Within harmonic transition-state theory on r2SCAN+rVV10//rev-vdW-DF2, the surface reaction CH2CH* → CH2C* + H* on the Al-terminated γ-TiAl(110) surface (remark: the same calculation in rev-vdW-DF2 missed its lab check on barriers; the slab's lower magnetic state isn't used) is found to have a log10 of the forward rate constant in s⁻¹ (200 °C) of 10.9, a log10 of the forward rate constant in s⁻¹ (300 °C) of 11.3, a log10 of the forward rate constant in s⁻¹ (400 °C) of 11.6 and a log10 of the backward rate constant in s⁻¹ (300 °C, per site at unit coverages) of 5.7. Within harmonic transition-state theory on RPBE//rev-vdW-DF2, the surface reaction CH2CCHC_ads → CH2C_ads + CHC_ads over Ir(111) is found to have a log10 of the forward rate constant in s⁻¹ (200 °C) of -1.1, a log10 of the forward rate constant in s⁻¹ (300 °C) of 1.5, a log10 of the forward rate constant in s⁻¹ (400 °C) of 3.4 and a log10 of the backward rate constant in s⁻¹ (300 °C, per site at unit coverages) of 2.3. CH2NH* dissociation to CH2N* + H* at the (10-15) surface of ruthenium was studied in harmonic transition-state theory on optB88-vdW//rev-vdW-DF2 (remark: the same calculation in rev-vdW-DF2 missed its lab check on barriers), where its log10 of the forward rate constant in s⁻¹ (200 °C) equals 3.0, its log10 of the forward rate constant in s⁻¹ (300 °C) equals 4.9, its log10 of the forward rate constant in s⁻¹ (400 °C) equals 6.2, its log10 of the backward rate constant in s⁻¹ (300 °C, per site at unit coverages) equals 1.5 and its log10 of the reaction probability per collision from the gas (300 °C) equals 0.0. the reaction cyclo[C(CH2CH3)(SiH)CHCHCHCH]* → (EtCp)* + SiH* on Ni/Si-terminated NiSi(010) (axes b < a < c) was studied in harmonic transition-state theory on RPBE//rev-vdW-DF2, where its log10 of the forward rate constant in s⁻¹ (200 °C) equals 5.7, its log10 of the forward rate constant in s⁻¹ (300 °C) equals 7.0, its log10 of the forward rate constant in s⁻¹ (400 °C) equals 7.9 and its log10 of the backward rate constant in s⁻¹ (300 °C, per site at unit coverages) equals 3.0. Within harmonic transition-state theory on RPBE//rev-vdW-DF2, HCN* dissociation to CH* + N* at the (111) surface of nickel is found to have a log10 of the forward rate constant in s⁻¹ (200 °C) of -0.3, a log10 of the forward rate constant in s⁻¹ (300 °C) of 2.0, a log10 of the forward rate constant in s⁻¹ (400 °C) of 3.6, a log10 of the backward rate constant in s⁻¹ (300 °C, per site at unit coverages) of 2.8 and a log10 of the reaction probability per collision from the gas (300 °C) of -7.8. the reaction MoO2(CH3)I* + H* → MoO2I* + CH4* on the Mo(321) surface was studied in harmonic transition-state theory on rev-vdW-DF2 (remark: this method missed its lab check on barriers; only an estimate, as no saddle converged), where its log10 of the forward rate constant in s⁻¹ (200 °C, per site at unit coverages) equals -1.5, its log10 of the forward rate constant in s⁻¹ (300 °C, per site at unit coverages) equals 1.2, its log10 of the forward rate constant in s⁻¹ (400 °C, per site at unit coverages) equals 3.0 and its log10 of the backward rate constant in s⁻¹ (300 °C, per site at unit coverages) equals 5.8. the reaction Mo(NH3)Br3* → Mo(HBr)(NH2)Br2* on Mo/N-terminated β-Mo2N(001) was studied in harmonic transition-state theory on RPBE//rev-vdW-DF2 (remark: the barrier may be far too high, as the path may not begin at the reactant's lowest pose; only an estimate, as no saddle converged), where its log10 of the forward rate constant in s⁻¹ (200 °C) equals -2.1, its log10 of the forward rate constant in s⁻¹ (300 °C) equals 0.7, its log10 of the forward rate constant in s⁻¹ (400 °C) equals 2.8 and its log10 of the backward rate constant in s⁻¹ (300 °C) equals 11.3. SiCl3I_ad → SiCl3_ad + I_ad on RhSi(011) (MnP-type, Si-terminated, axes b < a < c) was studied in harmonic transition-state theory on optB88-vdW//rev-vdW-DF2 (remark: the same calculation in rev-vdW-DF2 missed its lab check on barriers; only an estimate, as no saddle converged), where its log10 of the forward rate constant in s⁻¹ (200 °C) equals 10.7, its log10 of the forward rate constant in s⁻¹ (300 °C) equals 11.0, its log10 of the forward rate constant in s⁻¹ (400 °C) equals 11.3, its log10 of the backward rate constant in s⁻¹ (300 °C, per site at unit coverages) equals -0.4 and its log10 of the reaction probability per collision from the gas (300 °C) equals -0.1. Within harmonic transition-state theory on rev-vdW-DF2, CNH(ads) → CN(ads) + H(ads) on CoSi(100) with mixed Co/Si termination (remark: this method missed its lab check on barriers) is found to have a log10 of the forward rate constant in s⁻¹ (200 °C) of 1.8, a log10 of the forward rate constant in s⁻¹ (300 °C) of 3.5, a log10 of the forward rate constant in s⁻¹ (400 °C) of 4.7 and a log10 of the backward rate constant in s⁻¹ (300 °C, per site at unit coverages) of 7.7. CH2CH* dissociation to CH2C* + H* at the (111) surface of rhodium was studied in harmonic transition-state theory on rev-vdW-DF2 (remark: this method missed its lab check on barriers), where its log10 of the forward rate constant in s⁻¹ (200 °C) equals 12.3, its log10 of the forward rate constant in s⁻¹ (300 °C) equals 12.5, its log10 of the forward rate constant in s⁻¹ (400 °C) equals 12.6 and its log10 of the backward rate constant in s⁻¹ (300 °C, per site at unit coverages) equals 7.7. SiH3(ads) → SiH2(ads) + H(ads) on CoSi2(110) with mixed Co/Si termination was studied in harmonic transition-state theory on r2SCAN+rVV10//rev-vdW-DF2 (remark: the same calculation in rev-vdW-DF2 missed its lab check on barriers), where its log10 of the forward rate constant in s⁻¹ (200 °C) equals 12.1, its log10 of the forward rate constant in s⁻¹ (300 °C) equals 12.3, its log10 of the forward rate constant in s⁻¹ (400 °C) equals 12.5 and its log10 of the backward rate constant in s⁻¹ (300 °C, per site at unit coverages) equals 10.9. Within harmonic transition-state theory on rev-vdW-DF2, the reaction Mo((CH3)3CN)2(CH3NCH2)(N(CH3)2)* → Mo((CH3)3CN)2(N(CH3)2)* + CH3NCH2* on Si-terminated hexagonal MoSi2(10-11) (remark: this method missed its lab check on barriers; only an estimate, as no saddle converged) is found to have a log10 of the forward rate constant in s⁻¹ (200 °C) of 5.0, a log10 of the forward rate constant in s⁻¹ (300 °C) of 6.5, a log10 of the forward rate constant in s⁻¹ (400 °C) of 7.6 and a log10 of the backward rate constant in s⁻¹ (300 °C, per site at unit coverages) of -4.3. the surface reaction Al(CH3CH(CH2)CH3)2(ads) → Al(CH3CH(CH2)CH3)(ads) + CH3CH(CH2)CH3(ads) on Al3Sc(111) with Al/Sc termination was studied in harmonic transition-state theory on optB88-vdW//rev-vdW-DF2 (remark: the same calculation in rev-vdW-DF2 missed its lab check on barriers), where its log10 of the forward rate constant in s⁻¹ (200 °C) equals 4.6, its log10 of the forward rate constant in s⁻¹ (300 °C) equals 6.1, its log10 of the forward rate constant in s⁻¹ (400 °C) equals 7.1 and its log10 of the backward rate constant in s⁻¹ (300 °C, per site at unit coverages) equals 7.4. Within harmonic transition-state theory on optB88-vdW//rev-vdW-DF2, the reaction SiHN(CH3)2* → N(CH3)2* + SiH* on Ru/Si-terminated CsCl-type RuSi(110) (remark: the same calculation in rev-vdW-DF2 missed its lab check on barriers) is found to have a log10 of the forward rate constant in s⁻¹ (200 °C) of 2.5, a log10 of the forward rate constant in s⁻¹ (300 °C) of 4.4, a log10 of the forward rate constant in s⁻¹ (400 °C) of 5.7 and a log10 of the backward rate constant in s⁻¹ (300 °C, per site at unit coverages) of 12.2. Within harmonic transition-state theory on rev-vdW-DF2, rhodium–ligand bond scission Rh(CH3CH(CH2)CH3)* → Rh* + CH3CH(CH2)CH3* on Al/Rh-terminated RhAl(110) (remark: this method missed its lab check on barriers) is found to have a log10 of the forward rate constant in s⁻¹ (200 °C) of 3.0, a log10 of the forward rate constant in s⁻¹ (300 °C) of 4.6, a log10 of the forward rate constant in s⁻¹ (400 °C) of 5.8 and a log10 of the backward rate constant in s⁻¹ (300 °C, per site at unit coverages) of 8.8. Within harmonic transition-state theory on optB88-vdW//rev-vdW-DF2, the surface reaction P(CH3)3_ads → P(CH3)2_ads + CH3_ads at the Al-terminated (001) surface of θ-CuAl2 (remark: the same calculation in rev-vdW-DF2 missed its lab check on barriers) is found to have a log10 of the forward rate constant in s⁻¹ (200 °C) of -3.3, a log10 of the forward rate constant in s⁻¹ (300 °C) of -0.4, a log10 of the forward rate constant in s⁻¹ (400 °C) of 1.7, a log10 of the backward rate constant in s⁻¹ (300 °C, per site at unit coverages) of -3.9 and a log10 of the reaction probability per collision from the gas (300 °C) of -6.4.